Calculated properties

## MnSb2Sn(101) slab (I-42d, no. 122)
RPBE results
remark: on (101), C next to Mn, O to Mn and Sb
DFT-RPBE energy of side-by-side CO2 dissociation products: 0.66 eV

## As2IrLaNi(112) slab (P4/nmm, no. 129)
RPBE results
remark: on (112), C next to Ir, O to La and Ni
DFT-RPBE energy of side-by-side CO2 dissociation products: -0.35 eV

## LiNi4Zn4GaGe2 (Imma), (001) surface
RPBE results
remark: on the Zn side of (001), C next to Ni, O to Li and Zn
DFT-RPBE energy of side-by-side CO2 dissociation products: -0.58 eV

## As2IrNiTb(112) slab (P4/nmm, no. 129)
RPBE results
remark: on (112), C next to Ir, O to Ni and Tb
DFT-RPBE energy of side-by-side CO2 dissociation products: -0.19 eV

## Ba2Pd3PtTl2In2 (P-4m2), (112) surface
RPBE results
remark: on (112), C next to Pt, O to Ba, In and Pd
DFT-RPBE energy of side-by-side CO2 dissociation products: 0.04 eV

## ErGa2Pt5(001) slab (I4/mmm, no. 139)
RPBE results
remark: on (001), nearest to Ga
DFT-RPBE energy of side-by-side CO2 dissociation products: 2.22 eV

## KNiO(010) slab (Fmmm, no. 69)
RPBE results
remark: on (010), C next to Ni and O, O to K and Ni
DFT-RPBE energy of side-by-side CO2 dissociation products: 0.86 eV

## TmNb3MoS8 (P63/mmc), (0001) surface
RPBE results
remark: on (0001), nearest to Tm
DFT-RPBE energy of side-by-side CO2 dissociation products: 0.48 eV

## Au4Cu6Pt2Y(011) slab (Immm, no. 71)
RPBE results
remark: on the Au side of (011), nearest to Cu and Pt
DFT-RPBE energy of side-by-side CO2 dissociation products: 0.89 eV

## Ag17Ca2(10-11) slab (R-3m, no. 166)
RPBE results
remark: on (10−11), C next to Ag, O to Ag and Ca
DFT-RPBE energy of side-by-side CO2 dissociation products: 1.11 eV